We ran PET-OMat-S (machine-learned potential) on a neutral Cu vacancy in Na3CuO2 (space group Ibam) (24-atom cell, from the pure elements) and found that its defect formation energy is 1.30 eV.